{"compound": "trigonal ordered Ge0.5Si2.5C", "space_group": "P3m1", "method": "r²SCAN", "volume [Å³/atom]": 15.1}
{"compound": "tetragonal ordered GaP0.5Sb0.5", "space_group": "I-42d", "method": "PET-OMat-S (machine-learned potential)", "volume [Å³/atom]": 25.0}
{"compound": "tetragonal Y2PdGa7", "space_group": "P4mm", "system": "v_Ga (q = 0) center (site 5 of 5), periodic cell with 30 atoms", "method": "GGA-PBEsol", "mean outward shift of the defect site's first shell of neighbours [Å]": -0.201, "largest shift of a host atom [Å]": 0.677}
{"compound": "orthorhombic MnFe2Ga", "space_group": "Immm", "method": "PBEsol+SOC", "magnetic moment [μB/atom]": 1.45}
{"compound": "cubic BaSrTiNbO6", "space_group": "F-43m", "system": "Y_Sr center, 1 in every 4 substituted", "method": "GGA-PBEsol", "remark": "doubtful: the k-mesh, or the interpolation on it, may be too coarse", "density of states within about 0.4 eV of the Fermi level [states/eV per atom]": 0.239}
{"compound": "cubic MgTe", "space_group": "F-43m", "system": "Bi_Mg center, 1 in every 16 substituted", "method": "LDA", "remark": "doubtful: the moment doesn't fit the electron count, so bands are partly filled on this k-mesh", "net spin moment of the cell [μB]": 0.752, "largest spin moment on one atom [μB]": 0.152}
{"compound": "monoclinic ZnN4H8Cl2", "space_group": "C2/m", "system": "S_Cl center, 1 in every 6 substituted", "method": "HSE", "lattice constant a [Å]": 9.130, "lattice constant b [Å]": 8.099, "lattice constant c [Å]": 4.179, "mean distance from the doped site to its 5 nearest neighbours [Å]": 2.557, "change in volume per atom [%]": 0.374}
{"compound": "trigonal HfWN (11-20) surface", "space_group": "P3m1", "system": "film thickness 4.7 Å", "method": "r²SCAN+D3(BJ)", "work function [eV]": 3.05}
{"compound": "Li2OsCl6", "space_group": "R-3", "system": "sheet, 1 layer", "method": "rVV10", "density of states within about 0.2 eV of the Fermi level [states/eV per atom]": 0.712, "spin polarisation near the Fermi level [%]": -100, "largest spin moment on one atom [μB]": 1.285}
{"compound": "ordered Zr0.25Ti0.75Se2", "system": "two-dimensional (2D) nanosheet", "method": "HSE", "remark": "doubtful", "calculated widest gap near the Fermi level [eV]": 0.398}
{"compound": "Cs2LaAgI6", "system": "film, in (10-10) orientation,, roughly 7 angstroms thick", "method": "PBEsol+D3(BJ)", "calculated smallest direct gap [eV]": 2.686}
{"compound": "monoclinic TiSnPt2Se8", "space_group": "C2/m", "system": "Sn_i (q = 0) center, periodic cell with 24 atoms", "method": "r²SCAN+rVV10", "density of states within about 0.4 eV of the Fermi level [states/eV per atom]": 0.274}
{"compound": "monoclinic Sr2TaN3 (001) surface", "space_group": "C2/c", "system": "film thickness 12.5 Å", "method": "GGA-PBEsol", "calculated band gap [eV]": 1.84}
{"compound": "monoclinic FePSe", "space_group": "P21/c", "method": "HISS", "calculated smallest direct gap [eV]": 1.313}
{"compound": "orthorhombic Ru3CuAl8 (010) surface", "space_group": "Immm", "system": "film thickness 12.5 Å", "method": "HISS", "remark": "doubtful: it includes the strain energy of another functional's geometry", "surface energy [J/m2]": 1.70}
{"compound": "Re3Fe3Ga2", "space_group": "Pmmm", "method": "r²SCAN", "magnetic moment [μB/atom]": 1.01}
{"compound": "Cu2HgSiS3Te", "space_group": "Cm", "system": "Sb substituting for Si, 1 in 4", "method": "LDA", "remark": "doubtful: it includes the strain energy of another functional's geometry", "substitution energy [eV]": 1.76}
{"compound": "triclinic HfZr2MoC4", "space_group": "P-1", "system": "Ge_C center (next to 2 Hf, 1 Mo and 3 Zr), 1 in every 16 substituted", "method": "r²SCAN+SOC", "remark": "doubtful: it includes the strain energy of another functional's geometry", "substitution energy [eV]": 3.23}
{"compound": "rhombohedral Sr4SnO6", "space_group": "R-3c", "system": "v_Sr (q = 0) center (6-fold site), 44-atom simulation cell, with respect to the elemental phases", "method": "GGA-PBEsol", "formation energy [eV]": 7.18}
{"compound": "HfSSe", "space_group": "C2/m", "system": "sheet, 5 layers", "method": "vdW-DF-cx", "calculated band gap [eV]": 0.63}
{"compound": "orthorhombic CsO (110) surface", "space_group": "Cmce", "system": "film thickness 10.6 Å", "method": "HSE", "surface energy [J/m2]": 0.18}
{"compound": "trigonal ScPd2In2", "space_group": "P-3m1", "system": "Pd_Sc (q = 0) center, periodic cell with 30 atoms", "method": "GGA-PBEsol", "density of states within about 0.4 eV of the Fermi level [states/eV per atom]": 0.401}
{"compound": "tetragonal SrLa2Bi9", "space_group": "P4/mmm", "method": "r²SCAN", "lattice constant a [Å]": 4.992, "lattice constant c [Å]": 15.25}
{"compound": "Au3Ag7Sn", "space_group": "P3m1", "system": "neutral Ag vacancy (next to 7 Ag, 2 Au and 2 Sn), 33-atom cell, from the pure elements", "method": "GGA-PBEsol", "formation energy [eV]": 0.56}